Computed values

Formula  Symmetry  System  Functional  Result
Sn2PSe2  R-3m  -  r2SCAN+rVV10  DOS within ~0.2 eV of E_F 0.220 states/eV per atom
PtSrI6  R-3m  -  DD-RSH-CAM  calculated minimum direct energy gap 0.940 eV
CdPbSe2  Pmmn  -  sX-LDA  atomic volume 28.4 Å³/atom
ordered Sc2Se1.5Te1.5  R-3m  -  r2SCAN+D3(BJ)  atomic volume 26.8 Å³/atom
N-Nb2O5  C2/m  +1.5% biaxial strain in the (100) plane  HSE06  lattice strain Δd/d_0 of the (100) planes -1.455 %
SnLa  Pm-3m  -  PBEsol  lattice parameter a 3.902 angstrom; mass density 7.198 g/cm^3; average nearest-neighbor distance 3.380 angstrom
Sn2GeSe6  -  sheet  PBEsol  electron affinity 5.45 eV
Y4SiGeSe2  Cmmm  -  r2SCAN  enthalpy of formation -1.59 eV atom⁻¹